DFT results

According to rev-vdW-DF2, the reaction Ir(cyclo[CCH2CH2CHCHCH2CH2CH])(MeCp)* → Ir(MeCp)* + cyclo[CCH2CH2CHCHCH2CH2CH]* on Ir(111) precovered with 5.0 O per nm² (1.61 nm² cell) (remark: this method missed its lab check on clean surfaces' barriers; an adsorbate's ring lies on the surface, and has nearly left its metal; only an estimate, as no saddle converged) has an E$_{a}$ from the adsorbed reactant of 2.07 eV.

At the r2SCAN+rVV10//rev-vdW-DF2 level, the reaction Rh(acac)(cod)* → Rh(acac)* + cod* on Rh(111) precovered with 11.4 Al per nm² (1.57 nm² cell, acac: acetylacetonate, cod: 1,5-cyclooctadiene) (remark: the same calculation in rev-vdW-DF2 missed its lab check on clean surfaces' barriers; a bond is so stretched that an adsorbate may be little more than its pieces; the layer has a lower arrangement that the search missed; the barrier may be far too high, as the path may not begin at the reactant's lowest pose; the saddle has no imaginary mode on a rigid slab; the surface itself rearranges; the search may have missed a lower arrangement of the layer; the slab's lower magnetic state isn't used) shows an E$_{a}$ from the adsorbed reactant of 1.29 eV.